Crystal & Space group & Case & Theory & Remark & Result \\
\hline
fluorinated monoclinic HfO2(-111), with 18.3 F per nm² & - & C atom (bonded to H and 2 C; one of 3 alike) of intact adsorbed pyridine, coverage 0.76 per nm² & PBEsol ΔSCF on r2SCAN+rVV10 geometries & its lab check passed, but had no case like this; the surface is metastable, as it has a lower form; a bond of the surface opens & C 1s core-level binding energy (CLBE, from the surface's pre-adsorption vacuum level, aligned to one measured peak) 291.43 eV \\
a-InGaZnO$_4$ & - & In atom (bonded to 5 O; 3.92 Å from the defect) at interstitial H (charge -1; as H on metal; nearest metals Zn at 1.6 Å, Zn at 1.8 Å, Ga at 2.6 Å, Zn at 2.7 Å and In at 3.2 Å) & r²SCAN & such values missed their lab check, which had only other elements; a learned potential made the glass; usually not the lowest form at this charge; the sign means little, as η is near 1 & ¹¹⁵In NQCC (C_Q) 154 MHz; electric-field-gradient (EFG) asymmetry η 0.94 \\
alpha-quartz SiO2 & P3221 & Sn on Si's site next to a vacancy of O, net spin 0 μB at charge 0 and 1 μB at charge -1 & DD-r2SCAN & such values missed their lab check & E$_{em}$ for electron capture at q = 0 (vertical, if radiative) 0.39 eV; vertical excitation energy from the defect level to the CBM, initial charge state -1 4.14 eV; vertical PL energy, valence band hole captured by the defect at q = -1 6.44 eV; vertical valence-band-to-defect transition energy, initial charge 0 10.19 eV \\
bare Ru(0001) & - & P atom (bonded to 3 Ru of the surface) of reacted PCl3 (split into P (on Ru) and 3 × Cl (on Ru)), coverage 0.99 per nm² & r2SCAN+rVV10 & other products may be lower & shortest P–Ru bond length to the surface 2.28 Å; maximum P–Ru bond distance to the substrate 2.29 Å; perpendicular height above the outermost heavy atom of the adsorbate-free substrate 1.6 Å \\
Si(100)(2×1) with H–Si–Si–H dimers after replacement of H by Cl to a coverage of 0.8 × 10¹⁴ atoms/cm² & - & recoil ejection of SiCl from the surface, T = 0 K, supercell area 1.18 nm², one trajectory following a 9.692 eV outward normal recoil of the whole SiCl species, with its Si atom 1.94 Å deeper than the topmost atom and 3 Si–Si bonds to the surface & r2SCAN molecular dynamics & - & potential energy gained by the system at time 116.77 fs 7.48 eV; potential energy gained by the system at time 149.77 fs 7.81 eV \\
reaction cyclo[C(CH2CH3)CH2CHCHCHCH]* → PhEt* + H* on Mo(110) & - & PhEt: ethylbenzene & harmonic transition-state theory on RPBE//rev-vdW-DF2 & - & log10 k$_f$(200 °C) in s⁻¹ 13.0; log10 k$_f$(300 °C) in s⁻¹ 13.1; log10 k$_f$(400 °C) in s⁻¹ 13.1; log10 of the reverse reaction rate per site in s⁻¹ at unit coverages and 300 °C 3.0 \\